* Cl-passivated 2×1 Si(100) surface with each dimer atom capped by a single Cl, one impact of a neutral 25 eV Xe atom, impinging normally, impact parameters 1.91 Å (Si, 1.2 Å below the top) and 0.14 Å (Si, 2.5 Å below the top), slab 0 K, depth below the host's uppermost atom, negative if above: r2SCAN molecular dynamics (remark: one trajectory, not a mean) depth z of the projectile 576.7 fs into the simulation 2.99 Å
* clean Mo(110), one impact of a neutral 25 eV Ne atom, at normal incidence, aiming point 0.1 Å from the highest Mo atom, line of incidence 0.10 Å from surface Mo and 1.47 Å from Mo at a depth of 2.1 Å, substrate at 0 K, depths relative to the highest substrate atom, positive into the substrate: r2SCAN molecular dynamics (remark: one trajectory, not a mean) depth z of the projectile 0.8 fs into the simulation -3.72 Å, depth z of the projectile 5 fs into the simulation -3.07 Å, depth z of the projectile 9.3 fs into the simulation -2.42 Å, depth z of the projectile 13.5 fs into the simulation -1.77 Å, depth z of the projectile 18.4 fs into the simulation -1.25 Å, depth z of the projectile 22.1 fs into the simulation -1.38 Å